Simulation summary

1. Ti4AlGe7 in I-4m2: r2SCAN (remark: metallic, and in good metals electrons carry most of the heat) B/G ratio 1.35, longitudinal elastic wave velocity (vl) 6.13 km/s, transverse elastic wave velocity vt 3.74 km/s, average acoustic velocity 4.13 km/s, ΘD 489 K, κ_min 1.2 W m-1 K-1